DFT results

Compound & Space group & Method & Result \\
\hline
hexagonal AgNiO₂ & P6₃/mmc, no. 194 & r2SCAN+U & plasma frequency 3.10 eV; rms Fermi velocity 3.59 ×10⁵ m/s; resistivity times mean free path 19.2 ×10⁻¹⁶ Ω m²; lowest plasma frequency 2.47 eV; highest plasma frequency 3.37 eV; resistivity times mean free path along best axis 16.3 ×10⁻¹⁶ Ω m² \\
C₂₄H₂₈N₂O₆ & P-1, no. 2 & r2SCAN+rVV10 & energy of formation -0.3 eV per atom \\
La3AuSnS7 & P63 & r2SCAN & nearest neighbours (Sn–S) 2.36 Å; nearest neighbours (Au–S) 2.43 Å; nearest neighbours (La–S) 2.93 Å \\
CrPO₂ & P2/c, no. 13 & r2SCAN+U & nearest neighbours (Cr–O) 1.96 Å; nearest neighbours (P–O) 2.00 Å \\
intermetallic Pd₂PtAl₂ & Cmc2₁, no. 36 & r2SCAN & colour CIELAB (L*) 79; colour CIELAB (a*) 2; colour CIELAB (b*) 4; colour CIELAB (C*) 5 \\
intermetallic ScMgZnAl & F-43m, no. 216 & r2SCAN & permittivity at 633 nm (ε1) 2.8; permittivity at 633 nm (ε2) 15 \\
intermetallic CaYIn₂ & Fm-3m, no. 225 & r2SCAN & unscreened plasma energy of free electrons 5.00 eV; lowest plasmon 11.90 eV; sunlight absorbed by an opaque piece 40 %; daylight through a 10 nm film 17 %; mean interband ε2 from 800 to 2500 nm 18 \\
intermetallic SrCaAu₄Zn₂ & R-3m, no. 166 & r2SCAN & field gradient Vzz (Sr) -4.20 ×10²¹ V/m²; field gradient's asymmetry (Sr) 0.00; quadrupole coupling size (Sr) 31.0 MHz; highest NQR line (Sr) 5.16 MHz; field gradient Vzz (Ca) -1.42 ×10²¹ V/m²; field gradient's asymmetry (Ca) 0.00 \\
CrTa₂O₅N & Cm, no. 8 & r2SCAN+U & sizes of spin moments (with spin-orbit coupling, Cr) 2.44 μB \\
intermetallic PdPt₄Cu₄ & I4/mmm, no. 139 & r2SCAN & field gradient Vzz (Pd) -2.39 ×10²¹ V/m²; field gradient's asymmetry (Pd) 0.00; quadrupole coupling size (Pd) 38.2 MHz; highest NQR line (Pd) 11.5 MHz; field gradient Vzz (Cu) -0.86 ×10²¹ V/m²; field gradient's asymmetry (Cu) 0.92 \\
CsP₂IO₈ & C2/m, no. 12 & r2SCAN & electron mass (along b) 0.38 m_e; electron mass (at 10° from a) 17 m_e \\
C12H26N8O10Pt & P-1 & r2SCAN+rVV10 & electron density of states mass 4.1 m_e; effective density of conduction states at 300 K 2.1e+20 per cm³; distance to the next conduction band 0.16 eV; hole mass 13 m_e; hole density of states mass 11 m_e; effective density of valence states at 300 K 9.4e+20 per cm³ \\
intermetallic MoZn₂ & Fd-3m, no. 227 & r2SCAN & states at the Fermi level per eV per atom of its element (Mo 4d) 0.73; states at the Fermi level per eV per atom of its element (Zn 3d) 0.014 \\
strontium palladium platinum oxide SrPdPtO₆ & P312, no. 149 & r2SCAN & shear modulus 39.1 GPa; Young's modulus 104 GPa; Poisson ratio 0.33; density 6.39 g/cm³; hydrostatic bulk modulus 91.6 GPa; universal anisotropy index 0.80 \\
potassium cerium magnesium sulfide K₂CeMgS₄ & P2/m, no. 10 & r2SCAN+rVV10 shifted to the HSE06 gap & refractive index at 589 nm (at 31° from c) 2.20; refractive index at 589 nm (along b) 2.42; refractive index at 589 nm (at 13° from a) 2.53 \\
intermetallic YPt₄Sn₁₂ & Im-3, no. 204 & r2SCAN & absorption of a small sphere in water (400 to 700 nm) 13 μm²/μm³; absorption of a small sphere in water (700 to 1350 nm) 4.6 μm²/μm³ \\